{"formula": "gamma-Nb4N3", "sg": "I4/mmm", "case": "W substituting for Nb (5-fold site), 1 in 20", "xc": "r²SCAN+SOC", "D(E) averaged from about 0.4 eV below to about 0.4 eV above E_F [states/eV per atom]": 0.368}
{"formula": "Ca5AuZn4", "sg": "P4/mmm", "case": "Vac(Ca)^× center (site 2 of 3), relative to the pure elements, supercell of 40 atoms", "xc": "GGA-PBEsol", "remark": "doubtful", "ΔE_f [eV]": 1.6}
{"formula": "MnCu2Zn6", "sg": "C2/m", "xc": "PET-OMat-S (machine-learned potential)", "remark": "not the ground state", "lowest q = 0 optical phonon frequency ν_opt (minus sign if imaginary) [1/cm]": 96.91}
{"formula": "ZrTiN (0 1 0)", "sg": "C2/m", "case": "film 9.5 angstroms in thickness", "xc": "rMS-RPBEl", "work function [eV]": 2.9}
{"formula": "MnFe7", "sg": "I4/mmm", "xc": "GGA-PBEsol", "D(E) averaged from about 0.4 eV below to about 0.4 eV above E_F [states/eV per atom]": 1.034, "spin polarisation in the vicinity of the Fermi level [%]": 40.51, "largest local magnetic moment (spin contribution) [μ_B]": 2.296}
{"formula": "Cu2MnGaSe4", "sg": "I-42m", "case": "neutral Mn vacancy, 32-atom cell", "xc": "HSE", "total magnetization of the cell [μ_B]": 9, "largest local magnetic moment (spin contribution) [μ_B]": 4.317}
{"formula": "PdIn", "sg": "Pm-3m", "case": "W(In) center, 1/16 substitution", "xc": "BEEF-vdW", "D(E) averaged from about 0.4 eV below to about 0.4 eV above E_F [states/eV per atom]": 0.494}
{"formula": "Sc4AgCu2Zn", "sg": "R-3m", "xc": "r²SCAN+SOC", "D(E) averaged from about 0.4 eV below to about 0.4 eV above E_F [states/eV per atom]": 0.751}
{"formula": "Mg8RhAu3", "sg": "C2/m", "xc": "PET-MAD-S 1.6 (machine-learned potential)", "G_VRH [GPa]": 26.46, "polycrystalline Young's modulus (Hill) [GPa]": 70.76, "maximum zone-centre phonon frequency ω_max of the modelled cell [1/cm]": 337.5, "mixing energy relative to Mg2Rh and Mg2Au in the I4/mmm structure [meV/atom]": 8.546, "Poisson's ratio (Hill)": 0.337, "polycrystalline longitudinal sound velocity [km/s]": 3.973}
{"formula": "K2MgGeS4 (1 0 0)", "sg": "C2", "case": "film 3.5 angstroms in thickness", "xc": "r²SCAN", "surface energy [J m-2]": 0.4}
{"formula": "Sn4SSe7", "sg": "Cm", "case": "two-dimensional (2D) nanosheet, 1-layer-thick film", "xc": "HSE06+D3(BJ)", "calculated E_g^dir [eV]": 1.608, "orientationally averaged effective hole mass (harmonic average) [m_0]": 0.344}
{"formula": "VPt7 (1 0 0)", "sg": "I4/mmm", "case": "film 7.8 angstroms in thickness", "xc": "r²SCAN", "mean NN distance [Å]": 2.650, "distance between the top and bottom atomic planes of the slab [Å]": 5.810, "minimum atomic pair distance r_min [Å]": 2.551}
{"formula": "CdHg2ZnS4", "sg": "R3m", "case": "Ga substituting for Zn, 1 in 4", "xc": "HSE", "calculated largest eigenvalue gap in the neighborhood of the Fermi level [eV]": 0.961, "calculated occupied-unoccupied gap [eV]": 0.000}
{"formula": "K2OsO2Cl4 (1 0 1)", "sg": "I4/mmm", "case": "film 21.7 angstroms in thickness", "xc": "r²SCAN+SOC", "electron affinity (EA) [eV]": 4.4}
{"formula": "Hf2Ni (1 0 0)", "sg": "I4/mcm", "case": "film 9.5 angstroms in thickness", "xc": "r²SCAN", "surface energy [J m-2]": 2.3}
{"formula": "filled skutterudite BaFe4Sb12", "case": "Sb(Fe)^× center, cell size N_atoms = 34", "xc": "r²SCAN", "mean outward NN displacement Δr around the defect [Å]": 0.322, "maximum host-atom displacement [Å]": 0.329}
{"formula": "YPd9In2", "sg": "P4/mmm", "case": "Vac(Pd)^× center (site 2 of 4), cell size N_atoms = 24", "xc": "TM", "D(E) averaged from about 0.4 eV below to about 0.4 eV above E_F [states/eV per atom]": 0.644}
{"formula": "ScZrSnC", "sg": "P-3m1", "case": "Lu substituting for Sc, 1 in 8", "xc": "GGA-PBEsol", "D(E) averaged from about 0.4 eV below to about 0.4 eV above E_F [states/eV per atom]": 0.385}
{"formula": "CsKC2 (0 1 0)", "sg": "Pnma", "case": "film 11.7 angstroms in thickness", "xc": "HISS", "VBM depth below vacuum [eV]": 4.5}
{"formula": "NbMoSi2C4", "sg": "P3m1", "case": "Sb(Si) center (site 1 of 2), 1/8 substitution", "xc": "rev-vdW-DF2", "remark": "doubtful: it includes the strain energy of another functional's geometry", "substitution energy [eV]": 3.2}
{"formula": "TiNb3Ga2", "case": "slab cut parallel to the (010) plane, about 13 Å thick, orientation given in the ordered crystal's axes, with zinc in place of the outermost gallium", "xc": "DFT-LDA", "D(E) averaged from about 0.2 eV below to about 0.2 eV above E_F [states/eV per atom]": 0.809}
{"formula": "TiTa6W5", "sg": "Immm", "case": "(001) surface, 6.8 Å film", "xc": "r²SCAN", "mean NN distance [Å]": 2.742, "distance between the top and bottom atomic planes of the slab [Å]": 4.525, "minimum atomic pair distance r_min [Å]": 2.703}
{"formula": "BaCoSO", "sg": "P2_1/m", "case": "La(Ba) center, 1/8 substitution", "xc": "HSE", "substitution energy [eV]": -0.2}
{"formula": "BaCuGe3", "sg": "I4mm", "case": "K(Ba) center, 1/5 substitution", "xc": "r²SCAN", "D(E) averaged from about 0.4 eV below to about 0.4 eV above E_F [states/eV per atom]": 0.256}
{"formula": "Hf2ZrNbS8", "sg": "P-3m1", "case": "P substituting for S (site 1 of 4), 1 in 24", "xc": "r²SCAN+D3(BJ)", "cell parameter a [Å]": 3.581, "c [Å]": 23.20, "mean dopant-site bond length (CN = 3) [Å]": 2.561, "per-atom volume change ΔV/V_0 [%]": -1.016}
{"formula": "Ca4PdAu2Ag (11-20)", "sg": "R-3m", "case": "film 10.1 angstroms in thickness", "xc": "HSE", "D(E) averaged from about 0.2 eV below to about 0.2 eV above E_F [states/eV per atom]": 0.458}
{"formula": "YbCdGe", "sg": "P31m", "case": "Hg(Cd) center, 1/9 substitution", "xc": "GGA-PBEsol", "substitution energy [eV]": 0.0}
{"formula": "MgScPd6", "sg": "P4/mmm", "case": "Vac(Mg)^× center, relative to the pure elements, supercell of 32 atoms", "xc": "GGA-PBEsol", "ΔE_f [eV]": 3.4}
{"formula": "V2Ti2O7", "sg": "P-1", "xc": "SCAN+rVV10", "orientationally averaged effective hole mass (harmonic average) [m_0]": 2.165, "largest local magnetic moment (spin contribution) [μ_B]": 1.894}
{"formula": "Mn4CuS8", "sg": "F-43m", "xc": "PET-OMat-S (machine-learned potential)", "remark": "not the ground state; without LO-TO splitting", "highest phonon wavenumber at q = 0 (without LO–TO splitting) [1/cm]": 378}
{"formula": "Cs2Lu2Bi2S", "sg": "I4/mmm", "case": "neutral Cs vacancy, 35-atom cell", "xc": "rMS-RPBEl", "D(E) averaged from about 0.4 eV below to about 0.4 eV above E_F [states/eV per atom]": 0.306}
{"formula": "ilmenite-type CaSnO3", "case": "Gd(Ca) center, 25% Gd doping", "xc": "PBEsol+U", "remark": "doubtful", "total magnetization of the cell [μ_B]": 7.077, "largest local magnetic moment (spin contribution) [μ_B]": 6.855}